Simulation summary

Formula; System; Theory; Remark; Ground-state QTAIM charge of Cl [e]; Final-state Bader charge of Cl, including the core-hole charge [e]; Gain in QTAIM electron population of the adsorbate due to the core hole (exaggerates the charge transfer)
aminated m-HfO2(001) surface with bridging NH2 and bridging OH coverages of 3.8 and 3.8 nm⁻², respectively; "Cl atom (bonded to Hf; one of 2 alike) of intact adsorbed HfCl4, coverage 0.95 per nm²"; r²SCAN on r²SCAN+rVV10 geometries; the surface is metastable, as it has a lower form; -0.63; 0.09; 0.18